Calculated properties

Calculations on the Ti_Sc defect (8-fold site) in Ga1 Sc3 Zn2 (space group P-3m1) (1 out of 18) with DFT-r2SCAN yield a ΔE_sub of 0.62 eV. Calculations on the Hg_In defect in Ga2 In1 Sb3 (space group C2) (1 out of 6) with PET-OMat-S (machine-learned potential) (remark: doubtful) yield a ΔE_sub of 0.27 eV. With DFT (LDA), we obtain for the Ti_Cu defect in chalcopyrite copper aluminium ditelluride (1 out of 8) (remark: doubtful: it includes the strain energy of another functional's geometry) a ΔE_sub of 1.42 eV. Calculations on Ge substituting for Cu in 2H-CuAlO2 (space group P63/mmc) (1 in 8) with DFT-PBEsol yield a ΔE_sub of 0.57 eV. Calculations on Cu substituting for Ge in Cd2GeAs4 (space group Pnma) (1 in 4) with PET-OMat-S (machine-learned potential) yield a ΔE_sub of 1.37 eV. With DFT-PBEsol, we obtain for the As_S defect (next to 3 Cu and 1 Ge) in copper germanium sulphide (space group Imm2) (1 out of 15) a ΔE_sub of 1.32 eV. Calculations on P substituting for Ge (site 4 of 4) in Sn5Ge7 (space group P2) (1 in 14) with DFT-PBEsol yield a ΔE_sub of 0.29 eV. Calculations on the Si_Al defect (next to 8 Al and 4 Zr) in Al5 Ti2 Zr1 (space group I4/mmm) (1 out of 25) with vdW-DF-C09 (remark: doubtful: it includes the strain energy of another functional's geometry) yield a ΔE_sub of -0.04 eV.